First-principles data

formula & symmetry & case & method & remark & result \\
\hline
Sr2OCl2 & Cmmm & at 1.5 GPa & PBE & - & volume 23.7 Å³/atom \\
Ga5Al3P4As4 & R3m & +1% biaxial strain in the (10-10) plane & PBEsol & - & strain normal to the (10-10) plane -0.610 % \\
AlScO$_3$ & C2/m & +1.5% biaxial strain parallel to (001) & PBEsol & - & computed smallest direct gap 4.331 eV \\
NiVSi & P-62m & - & vdW-DF-C09 & not the ground state & magnetic moment 0.20 μB/atom \\